Within AFQMC on cohesion (against r2SCAN), Li2SiO3 (dilithium metasilicate) (Cmc21) is found to have a ΔE_coh (AFQMC − DFT) of 0.04 eV atom⁻¹.
Be11C4N2 (C2/m) was studied in AFQMC on cohesion (against r2SCAN+rVV10), where its ΔE_coh (AFQMC − DFT) equals -0.33 eV atom⁻¹.
Rb2CaBr4 (I4/mmm) was studied in AFQMC on cohesion (against r2SCAN+rVV10), where its ΔE_coh (AFQMC − DFT) equals -0.08 eV atom⁻¹.
Within AFQMC on cohesion (against r2SCAN), NaBa2AgH6 (Fm-3m) is found to have a ΔE_coh (AFQMC − DFT) of -0.06 eV atom⁻¹.
Within AFQMC on cohesion (against r2SCAN), LiBeBO3 (Cc) is found to have a ΔE_coh (AFQMC − DFT) of -0.04 eV atom⁻¹.
CdAlBO4 (I-4) was studied in AFQMC on cohesion (against r2SCAN), where its ΔE_coh (AFQMC − DFT) equals -0.02 eV atom⁻¹.
Within AFQMC on cohesion (against r2SCAN), KPN2 (I-42d) is found to have a ΔE_coh (AFQMC − DFT) of 0.02 eV atom⁻¹.
K4OBr2 (I4/mmm) was studied in AFQMC on cohesion (against r2SCAN+rVV10), where its ΔE_coh (AFQMC − DFT) equals -0.07 eV atom⁻¹.
NaTlO2 (R-3m) was studied in AFQMC on cohesion (against r2SCAN), where its ΔE_coh (AFQMC − DFT) equals 0.05 eV atom⁻¹.
Mg3SbN (Pm-3m) was studied in AFQMC on cohesion (against r2SCAN+rVV10), where its ΔE_coh (AFQMC − DFT) equals -0.11 eV atom⁻¹.
alpha-potassium hydrogen fluoride (I4/mcm) was studied in AFQMC on cohesion (against r2SCAN), where its ΔE_coh (AFQMC − DFT) equals 0.00 eV atom⁻¹.
low-cristobalite aluminum orthophosphate was studied in AFQMC on cohesion (against r2SCAN), where its ΔE_coh (AFQMC − DFT) equals -0.03 eV atom⁻¹.
Within AFQMC on cohesion (against r2SCAN), CuPN2 (I-42d) is found to have a ΔE_coh (AFQMC − DFT) of 0.01 eV atom⁻¹.
Within AFQMC on cohesion (against r2SCAN), Li4SiSe4 (I-42m) is found to have a ΔE_coh (AFQMC − DFT) of 0.10 eV atom⁻¹.
ZnAs2 (zinc diarsenide) (I4122) was studied in AFQMC on cohesion (against r2SCAN), where its ΔE_coh (AFQMC − DFT) equals -0.04 eV atom⁻¹.
rock-salt RbH (Fm-3m) was studied in AFQMC on cohesion (against r2SCAN+rVV10), where its ΔE_coh (AFQMC − DFT) equals -0.02 eV atom⁻¹.
CaZnH4 (I-42m) was studied in AFQMC on cohesion (against r2SCAN), where its ΔE_coh (AFQMC − DFT) equals -0.08 eV atom⁻¹.
cristobalite-like boron orthophosphate was studied in AFQMC on cohesion (against r2SCAN), where its ΔE_coh (AFQMC − DFT) equals -0.05 eV atom⁻¹.
PbGeTeO6 (P312) was studied in AFQMC on cohesion (against r2SCAN), where its ΔE_coh (AFQMC − DFT) equals 0.04 eV atom⁻¹.
CaCN2 (calcium carbodiimide) (R-3m) was studied in AFQMC on cohesion (against r2SCAN), where its ΔE_coh (AFQMC − DFT) equals -0.12 eV atom⁻¹.
CaMgSi (calcium magnesium silicide) (Pnma) was studied in AFQMC on cohesion (against r2SCAN), where its ΔE_coh (AFQMC − DFT) equals -0.16 eV atom⁻¹.
Within AFQMC on cohesion (against r2SCAN+rVV10), B2 caesium iodide is found to have a ΔE_coh (AFQMC − DFT) of -0.03 eV atom⁻¹.
Within AFQMC on cohesion (against r2SCAN), Si3As4 (P-43m) is found to have a ΔE_coh (AFQMC − DFT) of 0.05 eV atom⁻¹.
B4O3N2 (Imm2) was studied in AFQMC on cohesion (against r2SCAN), where its ΔE_coh (AFQMC − DFT) equals -0.04 eV atom⁻¹.